Calculated properties

Calculations on one Se atom on free-standing graphene with a single C vacancy whose 3 rim atoms are replaced by N (in the landing configuration) with r2SCAN+rVV10 yield a distance from the sheet's mid-plane of 1.79 Å, a Bader charge of Se of 0.41 e, a magnetic moment in the PAW sphere of Se of 0.38 μB, a shortest distance from the guest Se to the sheet's N of 1.87 Å, a largest displacement of an atom of the sheet of 0.75 Å and a net spin moment of 1 μB.

With r2SCAN+rVV10, we obtain for one C atom on suspended monolayer h-BN with a tetravacancy from removing one N and its three nearest neighbours, its 6 edge atoms each passivated by one H (in the landing configuration) (remark: bonds of the sheet break open) a distance from the sheet's mid-plane of 1.21 Å, a Bader charge of C of -0.20 e, a magnetic moment in the PAW sphere of C of 0.00 μB, a shortest distance from the guest C to the sheet's N of 1.30 Å, a shortest distance from the guest C to the sheet's B of 1.52 Å and a largest displacement of an atom of the sheet of 2.49 Å.

Calculations on one H atom on suspended monolayer hexagonal BN with a single B vacancy, its 3 rim atoms substituted with O (at the maximum of the minimum-energy path through the sheet) with r2SCAN+rVV10 yield a distance from the sheet's mid-plane of 1.15 Å, a Bader charge of H of 0.40 e, a magnetic moment in the PAW sphere of H of 0.07 μB, a shortest distance from the guest H to the sheet's O of 1.06 Å, a largest displacement of an atom of the sheet of 0.39 Å and a deformation energy of the sheet of 0.69 eV.

Calculations on Nb adatom on a free-standing 1T-TiS<sub>2</sub> monolayer with a nearest-neighbour S divacancy across the layer, one vacancy in the top and one in the bottom face (in its adsorbed configuration) with r2SCAN+rVV10 (remark: this method missed its lab check) yield a distance from the sheet's mid-plane of 1.99 Å.